Crystal  System  Functional  Remark  Smallest bond length d(W–W) [Å]  Longest W-W bond distance [Å]  Interatomic distance of the W-Br bond (substrate to adsorbate) [Å]  Interatomic distance of the W-Hf bond (substrate to adsorbate) [Å]
adsorbate-free W(110)  surface W atom (bonded to 10 W, and to Br and Hf of the adsorbate; level with the adsorbate-free surface's top heavy atom; one of 4 alike) beside reacted HfBr4 (split into Br2Hf (on W) and 2 × Br (on W)), adsorption density 0.88 nm⁻²  r2SCAN+rVV10  other products may be lower  2.69  3.23  2.74  2.75